Calculated properties

corundum-type V2O3 (R-3c) by hybrid DFT (HSE06) → net magnetic moment μ 0.80 μB per atom
Ag4Al3, (100) film, about 11 Å thick ({211} on the underlying cubic axes), with Hg for the outermost Ag by DFT (PBEsol) → work function 4.55 eV
CaTa3O8 (Cm, No. 8) by DFT (PBEsol) → atomic volume 14.2 Å^3/atom
Zr3NbTe8 (R-3m, No. 166) by r²SCAN+D3(BJ) → lattice constant a 7.776 angstrom, lattice constant c 21.03 angstrom, D_calc 6.275 g/cm³, mean nearest-neighbour distance 2.857 angstrom, mean interlayer distance 7.011 angstrom
ordered HfS1.4Se0.6 (Cm, No. 8), isolated sheet, 2-layer stack by r²SCAN+D3(BJ) (remark: doubtful) → electron band mass 0.45 m0
FeCoSi (P-62m, No. 189), V_Fe (q = 0) center, supercell size: 27 atoms by hybrid DFT (HSE06) → density of states within about 0.4 eV of the Fermi energy 0.228 states/eV per atom, spin polarization near EF -3.44 %, total magnetization of the cell 29.06 μB, largest on-site spin moment 3.070 μB
IrCoZn6 (Pmm2, No. 25), Mg_Zn center (site 1 of 4), substitution level 1/24 by DFT (PBEsol) → density of states within about 0.4 eV of the Fermi energy 0.436 states/eV per atom
ZrInSeS(11-20) slab (R3m, No. 160), 3.6 Å thick by DFT (r2SCAN) → mean nearest-neighbour distance 2.652 angstrom, height difference between the highest and lowest nuclei in the film 2.774 angstrom, smallest interatomic separation 2.455 angstrom
NiPtBi2O8 (P2/m, No. 10), Sn_Bi center, substitution level 1/4 by LDA+U → density of states within about 0.4 eV of the Fermi energy 0.369 states/eV per atom, spin polarization near EF 1.79 %, total magnetization of the cell 4.388 μB, largest on-site spin moment 1.729 μB
V2SnO6(11-20) slab (P-31m, No. 162), 7.3 Å thick by DFT (r2SCAN) → largest on-site spin moment 0.000 μB
LaRhAl4Si2 (P4/mmm), Sn substituting for Al, 1 in 16 by DFT (r2SCAN) → density of states within about 0.4 eV of the Fermi energy 0.280 states/eV per atom
Ga2Al(001) slab (P4/mmm, No. 123), 6.1 Å thick by hybrid DFT (HSE06) (remark: doubtful: the k-mesh, or the interpolation on it, may be too coarse) → work function 4.50 eV